Calculated properties

ZrZn3 (space group P63/mmc, #194), temperature: 1000 by PET-MAD corrected by r2SCAN, by classical dynamics at 300 K => linear thermal expansion coefficient at 300 K from molecular dynamics with a DFT-corrected potential 14.7 10⁻⁶/K
RuOsSi2 (space group Fm-3m), temperature: 1600 by PET-MAD corrected by r2SCAN, by classical dynamics at 300 K => linear thermal expansion coefficient at 300 K from molecular dynamics with a DFT-corrected potential 9.3 10⁻⁶/K